Relaxed structures from a DFT study of Mg on Al's site in InAl7N8 (Cm)

They can include metastable forms and reference structures, such as a clean host or a free molecule. Learned potentials proposed many of the starting structures, and made any amorphous part.

A periodic cell (Al27In4MgN32, charge +1, net moment 2 μB), relaxed in DD-RSH-CAM:
64
Lattice="-5.0701 6.3149 5.4776 5.0701 6.3149 -5.4776 -5.1002 6.3149 -5.4806" pbc="T T T"
Al -0.012 11.04 -8.2
N -0.724 9.483 -7.432
Al -2.587 9.408 -7.261
N -0.487 12.626 -7.271
Mg -2.52 12.733 -7.303
Al -2.632 15.812 -7.331
In -5.093 6.331 -5.486
N -2.989 6.325 -5.481
In 0.01 9.486 -5.48
N 2.116 9.51 -5.478
N -3.164 15.794 -5.459
Al -0.036 6.327 -5.445
N 1.921 6.325 -5.448
Al -5.116 9.467 -5.442
N -3.164 9.474 -5.443
Al -5.108 15.807 -5.45
N -3.005 12.628 -5.279
N -0.68 7.797 -4.492
Al -2.546 7.884 -4.525
Al 2.535 7.931 -4.532
N -5.753 8.011 -4.468
N -5.719 10.949 -4.47
N -0.675 11.172 -4.469
N -5.724 14.334 -4.466
Al -2.548 14.278 -4.454
N -5.749 17.27 -4.466
Al -2.545 10.996 -4.444
N 1.799 4.55 -2.839
Al -0.028 7.923 -2.757
N 1.837 7.999 -2.795
N -3.16 4.723 -2.729
Al -0.132 4.748 -2.749
Al -5.094 7.919 -2.727
N -3.175 7.924 -2.722
Al -5.098 11.038 -2.71
N -3.189 11.025 -2.67
Al -0.021 11.087 -2.718
Al -5.094 14.234 -2.71
N -3.189 14.25 -2.678
N -0.704 6.336 -1.984
N -5.808 9.477 -1.968
N -0.72 12.642 -1.956
Al -2.507 3.175 -1.814
N -0.588 3.161 -1.816
Al -2.635 6.329 -1.839
Al -2.498 9.465 -1.817
N -0.591 9.495 -1.809
Al -7.582 12.631 -1.823
N -5.664 12.639 -1.823
Al -2.605 12.642 -1.82
Al -5.068 6.318 0.044
N -3.107 6.327 0.04
In -0.089 6.328 -0.027
In -5.084 9.471 -0.023
N -2.97 9.455 0.004
Al -2.506 11.046 0.864
Al -7.627 11.066 0.93
Al -2.525 4.744 0.965
N -5.745 7.788 1.004
Al -2.526 7.907 0.964
N -5.753 11.163 0.979
N -3.171 4.787 2.758
Al -5.097 7.878 2.754
N -3.172 7.88 2.762
